Calculations on the reaction Zr* + 4 F* + 2 Hhfac(g) → Zr vacancy + ZrF2(hfac)2(g) + 2 HF(g) at a top Zr atom (originally bonded to 6 F; already out on the surface, 6.4 Å from its lattice site) on F-terminated m-ZrO2(-111) (18.0 F nm⁻²) (surface: rebuilt, cell area: 1.33 nm²) with r²SCAN+rVV10 (remark: this method missed its lab check on which materials etch; the last uptake includes an O atom's return to its site; the surface has many rebuilt forms, and lower ones may exist; the surface is metastable, as it has a lower form) yield an overall reaction energy per atom removed of 2.11 eV.